Simulation summary

Within r2SCAN on HSE06 geometries, a missing hafnium atom in ferroelectric orthorhombic HfO2 (charge -3, spin 1/2, about C1 symmetry, nucleus: Hf with 7 O at 2.00 to 2.27 Å, 2.12 Å from the atom with the most spin) (remark: this charge is never the stable one; the electron may be partly the host's own; the isotropic part lacks core polarization) is found to have an A_iso(¹⁷⁷Hf) of -21.6 MHz and a ¹⁷⁷Hf dipolar HFC A_dip (A∥ = A_iso + 2A_dip) of -0.66 MHz.